DFT results

MgYAu2 (space group P63/mmc), (10-10) surface, 12.0 Å film; LDA (remark: doubtful: it includes the strain energy of another functional's geometry); surface energy γ: 1.89 J m⁻²